Simulation summary

Formula; Case; Method; Remark; Result
gas-phase dissociation Mg(NEt2)(OH) → Mg(NEt2) + OH; -; CCSD(T)//ωB97X-D3(BJ); not checked against measurements; 0 K bond dissociation energy 4.81 eV
amorphous InGaO_x (In/Ga = 3/1); "O atom (bonded to 2 In and 1 Ga; 2.51 Å from the defect) at interstitial H (charge -1; as H on metal; nearest metals In at 2.0 Å, In at 2.1 Å, In at 2.1 Å, In at 2.4 Å and In at 4.0 Å)"; HSE06 on r2SCAN geometries; "such values missed their lab check; a learned potential made the glass; usually not the lowest form at this charge"; NQCC C_Q for ¹⁷O 6.23 MHz